Simulation summary

HSE06-D3(BJ)//r2SCAN+rVV10 predicts that tris(acetylacetonato)ruthenium adsorbed on a full inhibitor layer of (dimethylamino)trimethylsilane (bound by SiMe3(NMe2) + H* → SiC3H9* + C2H7N; 2.8 per nm²) on amorphous SiO2 with 4.1 OH/nm² (supercell area of 1.45 nm²) (remark: not checked against measurements; crowded by its periodic images; one patch of a glass that a learned potential made; the slab has a lower form) has an E_ads of the molecule (negative = bound) of -0.96 eV.

rev-vdW-DF2//r2SCAN+rVV10 gives tetrakis(dimethylamido)zirconium adsorbed on a full inhibitor layer of butanethiol (bound by BuSH → C4H9* + S* + ½ H2; 2.7 per nm²), less one molecule per cell, on clean (110) surface of tungsten (supercell area of 1.48 nm²) (remark: not checked against measurements; its electronic state is in doubt) an E_ads of the molecule (negative = bound) of -0.95 eV.

optB88-vdW//r2SCAN+rVV10 gives bis(ethylcyclopentadienyl)ruthenium adsorbed on a full inhibitor layer of acetylacetone (enol) (bound by Hacac → C5H7O2* + ½ H2; 2.5 per nm²), less one molecule per cell, on clean (0001) surface of ruthenium (supercell area of 1.57 nm²) (remark: not checked against measurements) an E_ads of the molecule (negative = bound) of -1.21 eV.

ωB97M-V//r2SCAN+rVV10 gives trichloro(cyclopentadienyl)hafnium adsorbed on a full inhibitor layer of acetylacetone (enol) (bound by Hacac + NH2* → C5H7O2* + NH3; 3.4 per nm²), less one molecule per cell, on amorphous Si3N4, surface groups: 4.3 NH2/nm² + 4.3 NH/nm² (supercell area of 1.16 nm²) (remark: not checked against measurements; one patch of a glass that a learned potential made; the slab has a lower form) an E_ads of the molecule (negative = bound) of -1.07 eV.

optB88-vdW//r2SCAN+rVV10 gives RuO4 adsorbed on a full inhibitor layer of butanethiol (bound by BuSH → C4H9S* + ½ H2; 5.6 per nm²), less one molecule per cell, on TiN(100) (clean surface) (supercell area of 1.78 nm²) (remark: not checked against measurements; its electronic state is in doubt; the adsorbed precursor is ionized, so this holds only at about one per cell; the reference layer relaxed to a lower form) an E_ads of the molecule (negative = bound) of -0.88 eV.

ωB97M-V//r2SCAN+rVV10 predicts that phenylphosphonic acid adsorbed on amorphous HfO2 with 6.7 OH/nm² (supercell area of 1.19 nm²) (remark: not checked against measurements; one patch of a glass that a learned potential made) has an E_ads of the molecule (negative = bound) of -2.06 eV.